We ran the Wannier-Mott model (on r2SCAN's masses and permittivity) on ordered Sn0.75Ge0.25O2 (Immm, orthorhombic) (remark: by the Wannier-Mott model) and found that its calculated binding energy of the exciton associated with the optical gap is 0.15 eV.

When Sc2S3 (Fddd) is calculated with the Wannier-Mott model (on r2SCAN's masses and permittivity) (remark: by the Wannier-Mott model), the calculated binding energy of the exciton associated with the optical gap is 0.06 eV.

We ran the Wannier-Mott model (on r2SCAN's masses and permittivity) on ZnGa2GeP4 (I-42m) (remark: by the Wannier-Mott model) and found that its calculated binding energy of the exciton associated with the optical gap is 0.02 eV.

We ran the Wannier-Mott model (on r2SCAN's masses and permittivity) on Mg2Au3SbO6 (C2/m) (remark: by the Wannier-Mott model) and found that its calculated binding energy of the exciton associated with the optical gap is 0.18 eV.

We ran the Wannier-Mott model (on r2SCAN's masses and permittivity) on ordered Mg0.5Hg0.5Te (P-4m2, tetragonal) (remark: by the Wannier-Mott model) and found that its calculated binding energy of the exciton associated with the optical gap is 0.02 eV.